Computed values

| formula | system | theory | remark | largest barrier from a minimum on the path itself [eV] |
|---|---|---|---|---|
| a-Al2O3 with an OH site density of 7.2 sites/nm² | reaction CHO2* + H* → H2 + CO2* at a full inhibitor layer of HCOOH (bound by HCOOH + OH* → CHO2* + H2O; 4.5 per nm²), 1.11 nm² cell | HSE06-D3(BJ)//r2SCAN+rVV10 | r2SCAN+rVV10 missed its lab check on layers' densities and losses; one patch of a glass that a learned potential made; the slab has a lower form | 2.27 |